At the LDA (VWN) level, Ge2Ta in I4/mmm (uniaxial strain ∥ [100]: +1%) shows a DOS within ~0.2 eV of EF of 0.275 states/eV per atom and a mean carrier speed at the Fermi energy of 7.825 10⁵ m/s.